LaScRh (P4/nmm); PET-MAD-S 1.6 (machine-learned potential) (remark: doubtful: it relaxed to a cell whose proportions differ from the given one's by over 8%); V/N 23.6 Å³/atom